| compound | space group | theory | largest atomic magnetic moment [μB] | μ_0M_s [T] | energetic preference for ferromagnetism over the lowest-lying alternative ordering [meV per magnetic atom] |
|---|---|---|---|---|---|
| CuFeO3 | #62 | r²SCAN+U | 3.69 | 0.00 | -118 |
| LaNiB3O7 | #67 | r²SCAN+U | 1.68 | 0.00 | -5 |